Simulation summary

crystal; system; functional; remark; result
monoclinic gallia; point defect S_O, on the 4i site with 3 Ga neighbours at a mean 1.91 Å, in the growth that favours it most, with chemical potentials relative to the elements of 0 eV for S and -2.13 eV for O; r²SCAN with HSE06 band edges; "a lower state may be missing; an unsure finite-size correction; not checked against measurements"; "defect formation energy of the +6 charge state for EF at the valence band edge -6.57 eV; defect formation energy of the +4 charge state for EF at the valence band edge -3.89 eV"
aluminium antimonide; point defect Li_i, in the growth that favours it most, with chemical potentials relative to the elements of -0.85 eV for Li; r²SCAN+rVV10 with HSE06 band edges + a hydrogenic model with r²SCAN's band mass; "a lower state may be missing; not checked against measurements"; defect formation energy of the 0 charge state for EF at the valence band edge 1.35 eV